First-principles data

According to GW (G0W0 from r2SCAN), CdBeGe2As4 [I-4, #82] (start: r²SCAN) has a calculated energy gap of 1.15 eV.

At the HSE06 level, Mg2SeS [Pna21] shows a calculated energy gap of 4.00 eV.

At the r2SCANh level, CdAg2SiTeSe3 [Cm, #8] shows a calculated energy gap of 1.23 eV.

According to HSE06, In2Ba2Se5 [Pbca, #61] has a calculated energy gap of 2.36 eV.